rev-vdW-DF2 run on 1T-TiTe2 (P-3m1) finished: wavenumber of the lowest-lying optical phonon at the Brillouin zone centre (negative if imaginary) = 99.17 cm^-1
GGA-PBEsol run on SrAgAuGe2 (I-4m2) finished: bulk modulus B = 77 GPa